hydroxyl-covered monoclinic HfO₂(1̄11) with OH densities of 2.3 nm⁻² (terminal) and 2.3 nm⁻² (bridging), surface Hf atom (bonded to 6 O, and to S of the adsorbate; 1.8 Å below the adsorbate-free surface's top heavy atom) beside intact adsorbed PhSH, coverage 0.76 per nm² by r2SCAN on r2SCAN+rVV10 geometries → atoms-in-molecules (AIM) charge on Hf in the ground state 2.62 e, Hf Bader charge (core-hole state, incl. hole charge) 2.73 e